Calculations on a neutral Ne interstitial in CsScHgF6 (P312) (27-atom cell, from the pure elements) with SevenNet-0 (machine-learned potential) yield an E_form of -0.20 eV. Calculations on the V-Al compound V4Al3 (I4/mmm, tetragonal) with DFT-PBEsol (remark: without LO-TO splitting) yield a highest phonon wavenumber at q = 0 (without LO–TO splitting) of 382 1/cm. Calculations on F substituting for O (site 5 of 8) in SrUSe2O8 (P-1) (1 in 16) with HISS yield a theoretical electronic gap between occupied and empty levels of 3.068 eV, a total spin magnetic moment of the cell of 1 μB and a largest local spin magnetic moment μ_spin of 0.151 μB. With DFT (r2SCAN), we obtain for the W-Ni-Pt-Cu compound WNi2Pt4Cu5 (Cm, monoclinic) an enthalpy of formation of -0.14 eV atom⁻¹. Calculations on a 2D sheet of Sb2S2Te (R3m, rhombohedral) (1 layer) with HISS yield a theoretical energy gap of 1.54 eV. Calculations on the epsilon-Fe2N-type tungsten semicarbide (11-20) surface (5.2 Å film) with DFT (r2SCAN) yield a specific surface energy of 3.37 J m⁻². Calculations on the cobalt nickel selenide CoNi2Se4 (C2/m, monoclinic) with HSEsol yield a density of states N(E) averaged over approximately E_F ± 0.2 eV of 0.420 states/eV per atom. Calculations on a neutral missing N atom (v_N) (site 3 of 5) in InAl5N5P (Cm, monoclinic) (36-atom cell, from the pure elements) with hybrid DFT (HSE06) (remark: doubtful: it includes the strain energy of another functional's geometry) yield an E_form of 4.78 eV. With DFT (r2SCAN), we obtain for a neutral Cl vacancy (site 1 of 2) in KNa2YCl6 (R3) (30-atom cell) an average nearest-neighbor outward relaxation at the defect site of -0.017 Å and a maximum host-atom displacement of 0.099 Å. Calculations on SrInGeH (P3m1, trigonal) with SCAN+rVV10 yield a V/N of 21.4 A^3/atom. With DFT (LDA), we obtain for a sheet of ZrSnS4 (Pmc21) (2 layers) a conduction band minimum below the vacuum level of 6.59 eV. With r²SCAN+D3(BJ)-ATM, we obtain for a neutral O vacancy in Cs2OsO2F4 (C2/m) (36-atom cell, from the pure elements) an E_form of 3.38 eV. Calculations on TaMoCN (P-3m1, trigonal) with r²SCAN-L yield a density of states N(E) averaged over approximately E_F ± 0.4 eV of 0.301 states/eV per atom. With DFT-PBEsol, we obtain for a (110) slab of Sr-Cu-Al compound Sr4Cu2Al3 (C2/m, monoclinic) (15.5 Å film) a theoretical energy gap of 0.00 eV. With optPBE-vdW, we obtain for a (001) slab of Sr-Ni-Ga compound SrNi2Ga2 (Fddd, orthorhombic) (9.4 Å film) (remark: doubtful: it includes the strain energy of another functional's geometry) a specific surface energy of 1.34 J m⁻². With DFT-PBEsol, we obtain for a substitutional Sn impurity at the Mg site (Sn_Mg) in rock-salt magnesium selenide (1 in 27) a theoretical largest energy gap near the Fermi level of 1.586 eV and a theoretical electronic gap between occupied and empty levels of 1.586 eV. Measurements on undoped MgSe (zincblende, F-43m) find a band gap of 4.0 eV. Calculations on the (100) surface of Mo3Al8 (C2/m) (4.5 Å film) with DFT (LDA) yield a theoretical energy gap of 0.00 eV. Calculations on a (110) slab of hafnium zirconium iridium nitride Hf2ZrIrN (Cmcm, orthorhombic) (6.2 Å film) with DFT (r2SCAN) (remark: doubtful) yield a density of states N(E) averaged over approximately E_F ± 0.2 eV of 0.429 states/eV per atom. Calculations on a substitutional Hg impurity at the Au site (Hg_Au) in zirconium gold germanide ZrAuGe2 (C2/m, monoclinic) (1 in 8) with DFT-PBEsol yield a substitution energy of 0.49 eV. With PET-OMAD-S (machine-learned potential), we obtain for the Y-Rh-Ag-In compound Y3Rh2AgIn3 (P-62m, hexagonal) an enthalpy of formation of -0.67 eV atom⁻¹. Calculations on A15 Mo3Ge with DFT (LDA) yield a density of states N(E) averaged over approximately E_F ± 0.4 eV of 0.503 states/eV per atom. With DFT (r2SCAN), we obtain for the Fe-Co-Pt-Ni compound FeCoPt6Ni6 (Cm, monoclinic) an average bond length from Co to its 12 closest atoms of 2.605 Å and an average bond length from Fe to its 12 closest atoms of 2.611 Å. With MS-B86bl, we obtain for a neutral missing Cu atom (v_Cu) in Ag-Cu-Al compound AgCu2Al4 (R-3m, rhombohedral) (28-atom cell) a density of states N(E) averaged over approximately E_F ± 0.4 eV of 0.302 states/eV per atom. Calculations on a (100) slab of Fe-Ni compound FeNi4 (about 7 Å thick ({211} on the underlying cubic axes)) with DFT-PBEsol yield a magnetic moment of 1.07 μB/atom. Calculations on Y6Rh5Ga (Immm) with MACE-MPA-0 (machine-learned potential) yield a VRH shear modulus G of 34.99 GPa, an E_Hill of 93.51 GPa, a Poisson's ratio (Voigt–Reuss–Hill average) of 0.336, a longitudinal acoustic velocity (polycrystalline average) of 4.372 km/s, a speed of sound (shear waves, polycrystal) of 2.172 km/s and a Θ_D (elastic) of 263.6 K. Calculations on Au substituting for Ir (10-fold site) in ZrIrSn (P-62c) (1 in 12) with DFT-PBEsol yield a substitution energy of 0.35 eV. Calculations on a neutral Ti-on-Cu antisite defect (Ti_Cu) in Ti-Cu-Al compound Ti4CuAl (P4/mmm, tetragonal) (24-atom cell) with DFT (LDA) yield a density of states N(E) averaged over approximately E_F ± 0.4 eV of 1.094 states/eV per atom. With hybrid DFT (HSE06), we obtain for a (001) slab of manganese(IV) oxide (about 10 Å thick, with Se for the outermost O) a theoretical energy gap of 0.00 eV. Calculations on a substitutional Co impurity at the Ni site (Co_Ni) in Ni-Cu-Al compound NiCu2Al2 (R-3m, rhombohedral) (1 in 7) with DFT (r2SCAN) yield a density of states N(E) averaged over approximately E_F ± 0.4 eV of 0.490 states/eV per atom, a DOS spin polarization near E_F of -28.94 %, a total spin magnetic moment of the cell of 4.693 μB and a largest local spin magnetic moment μ_spin of 2.036 μB. With DFT (r2SCAN), we obtain for a neutral missing Rh atom (v_Rh) in Cr-Ir-Rh compound CrIr2Rh (I-4m2, tetragonal) (32-atom cell, from the pure elements) an E_form of 2.47 eV. Calculations on the Mg2Cd2STe3 (010) surface (Cm, monoclinic) (11.1 Å film) with DFT (r2SCAN) yield a specific surface energy of 0.34 J m⁻². Calculations on the (100) surface of Mg2HgZn2Te5 (Imm2) (4.4 Å film) with DFT (r2SCAN) yield a conduction band minimum below the vacuum level of 3.16 eV.